Formula & Case & Functional & Remark & Energy of adsorption, negative when adsorption is favorable [eV] \\
\hline
AlCl3 adsorbate on bixbyite In2O3(111) bearing 10.1 F per nm² from fluorination & molecularly adsorbed at 0.56 per nm² & ωB97M-V//r²SCAN+rVV10 & not checked against measurements; one of several forms of this termination; counts from the monomer, though the vapour can be largely dimers; a bond of the surface opens & -2.86 \\